Computed values

crystal	space group	case	method	remark	result
amorphous Ga-Zn-O with Ga:Zn = 2:1	-	Ga atom (with a share of the trapped electrons; neighbours O at 1.89, 1.95 and 1.98 Å; nearest metal Ga at 2.64 Å; 1.38 Å from the defect) at an O vacancy (charge 0; the missing O was bonded to 3 Ga; nearest metals Ga at 1.4 Å, Ga at 1.5 Å, Ga at 2.8 Å, Ga at 3.4 Å and Ga at 3.6 Å)	LAK ΔSCF on r2SCAN geometries	not checked against measurements; a learned potential made the glass; includes a lasting rearrangement of the glass	Ga 2p binding energy relative to the average for gallium in the defect-free film -0.09 eV
gaseous InH2(OH2)	-	name: aquadihydridoindium	binary-encounter-Bethe (BEB) theory on G0W0 levels//ωB97X-D3(BJ)	not checked against measurements	Maxwellian electron-impact ionization rate coefficient at Te = 2 eV 8.2e-16 m³/s; Maxwellian electron-impact ionization rate coefficient at Te = 3 eV 4.1e-15 m³/s; Maxwellian electron-impact ionization rate coefficient at Te = 5 eV 1.8e-14 m³/s; Maxwellian electron-impact ionization rate coefficient at Te = 10 eV 7e-14 m³/s
Hf0.25Zr0.75O2 with the monoclinic P21/c structure, Sc acceptors on 12.5% of the cation sublattice, O-site vacancies (3.12%) providing charge compensation	-	stress-free, one quasi-random Zr21Hf7Sc4O62 cell	r2SCAN+rVV10	-	mean qB(Sc) 2.11 e; mean qB(Zr) 2.68 e; mean qB(Hf) 2.71 e; mean qB(O) -1.35 e
breaking of the Si-N bond of Si(OSiH3)2(NH2)-NHSiH3 by HF together with HCl in water (silicon oxynitride cluster model)	-	3 further explicit waters, etchant at 1 mol/L, its parts already together, associative path	r2SCAN-D4/SMD//B3LYP-D4	this method missed its lab check; the change with temperature is unreliable; probably overstates the barrier, as another protonated group would leave first; another path, with a much lower barrier, may be taken instead; ωB97M-V's Si-N barriers are far below those from measured etch rates	log10 of the pseudo-first-order Eyring rate constant per bond in s⁻¹ at 80 °C and 1 mol/L preassociated etchant 8.5
clean Ta(110)	-	Hf atom (in C6H18HfN3; bonded to 3 N, and to Ta of the surface) of the adsorbed product of the step Hf(NMe2)4 → Hf(NMe2)3* + NMe2*, coverage 0.81 per nm²	r2SCAN+rVV10	the product may have lower forms	shortest Hf-N bond distance 2.03 Å; length of the longest hafnium–nitrogen bond 2.16 Å; Hf(adsorbate)-Ta(surface) bond distance 2.85 Å; height above the topmost non-hydrogen atom of the adsorbate-free surface 2.6 Å
WS2 6-layer with stacking sequence AbA/BcB/AbA/CaC/AbA/BcB	-	sites lettered from the bottom, anions in capitals	r2SCAN+rVV10	not checked against measurements	electrostatic potential offset of layer 5 relative to layer 4 (averaged over each layer's atoms, layers labelled from the bottom) -55.1 mV; number of electrons transferred per unit area from layer 4 to layer 5 above it 1.72 ×10¹² cm⁻²; electrostatic potential offset of layer 6 relative to layer 5 (averaged over each layer's atoms, layers labelled from the bottom) -60.6 mV; number of electrons transferred per unit area from layer 5 to layer 6 above it 1.70 ×10¹² cm⁻²
amorphous In-Ga-Zn-O (In:Ga:Zn = 3:2:1)	-	Ga atom (bonded to 4 O; 3.88 Å from the defect) at interstitial H (charge -1; as H on metal; nearest metals In at 1.8 Å, In at 2.2 Å, Zn at 2.8 Å, In at 3.2 Å and Ga at 3.4 Å)	HSE06 on r2SCAN geometries	such values missed their lab check; a learned potential made the glass; usually not the lowest form at this charge	⁷¹Ga C_Q -16.5 MHz
protolytic elimination of HF from Nb(CH3O)F4 + CH3OH to form Nb(CH3O)2F3 in the gas phase	-	-	r2SCAN-D4//ωB97X-D3(BJ)	the same calculation in ωB97M-V missed its lab check on transition metals' reaction enthalpies	ΔH_rxn at 298 K 18.2 kJ mol⁻¹
SiH3CH3* → SiH2CH3* + H* step on a NiSi(111) slab with Ni/Si termination and 0.6 iPr-dad per nm² already adsorbed	-	1.54 nm² cell, iPr-dad: 1,4-diisopropyl-1,4-diazabutadiene	harmonic transition-state theory on r2SCAN+rVV10//rev-vdW-DF2	the same calculation in rev-vdW-DF2 missed its lab check on clean surfaces' barriers; an adsorbed state may be short-lived; the saddle is mainly another motion than the bond's breaking	log10 of the forward rate constant in s⁻¹ at 200 °C 9.8; log10 of the forward rate constant in s⁻¹ at 300 °C 10.1; log10 of the forward rate constant in s⁻¹ at 400 °C 10.3
gallium interstitial in amorphous La2Si2O7	-	Fermi level at mid-gap	HSE06 on r2SCAN geometries	not checked against measurements; a learned potential made the glass	ground-state charge state 3 e
HfO2	Pca21	Y on Hf's site next to Y on Hf's site, charge -1, spin 1/2, about C1 symmetry, nucleus: O with 2 Hf at 2.12 to 2.15 Å, 1 O at 2.37 Å and 1 Y at 2.38 Å, with the most spin	HSE	this charge is never the stable one; the electron may be partly the host's own	net p-electron spin within the atom's projector augmented-wave sphere 0.558 electrons
wurtzite AlN	P63mc, No. 186	nitrogen vacancy next to a gallium-for-aluminum substitution, net spin 0 μB at charge -1 and 1 μB at charge -2, in a metastable form at charge -1	HSE	a lower electronic state was found; such energies were too low in their lab check	vertical photoionization energy for electron emission from charge state -2 1.24 eV; vertical emission energy for radiative capture of a hole by the defect in charge state -2 4.35 eV
InGaZnO4	P2/m	Al on Ga's site next to a vacancy of Ga, with its cations ordered, net spin 1 μB at charge -2 and 0 μB at charge -3, in a metastable form at charge -3	DD-r2SCAN	such values missed their lab check	lattice relaxation energy in charge state -2, starting from the relaxed structure of charge state -3 1.19 eV; S (q = -2, from the q = -3 geometry) 46; effective phonon energy at charge -2, -2/-3 configuration coordinate 22 meV; lattice relaxation energy in charge state -3, starting from the relaxed structure of charge state -2 1.46 eV; S (q = -3, from the q = -2 geometry) 56; effective phonon energy at charge -3, -2/-3 configuration coordinate 23 meV
fluorinated wurtzite ZnO(0001), with 5.6 bridging F per nm²	-	surface F atom (bonded to H and Zn; 0.7 Å above the adsorbate-free surface's top heavy atom; one of 2 alike) beside reacted acetic acid (split into C2H3O2 (on Zn) and H (on F)), coverage 0.92 per nm²	r2SCAN on r2SCAN+rVV10 geometries	the slab has an unscreened polarization field; other products may be lower	F Bader charge (ground state) -0.77 e; Bader charge of F with the core hole (hole charge included) 0.01 e; CLS_max − CLS_min for F 1s over like atoms (initial state) 0.07 eV
bulk solid PdCl2	Pnnm	etch reaction PdCl2(s) + Hhfac(g) → PdCl(hfac)(g) + HCl(g)	rev-vdW-DF2//r2SCAN+rVV10	only r2SCAN+rVV10 has a lab check's verdict	overall reaction energy per atom removed 2.26 eV
Mo substituting for W at the (103)[010] symmetric tilt grain boundary in C11b WSi2	-	one solute atom per 1.00 nm²	r²SCAN	not checked against measurements	lowest segregation energy, referenced to a substitutional site in bulk WSi2 (negative values favour segregation) -0.03 eV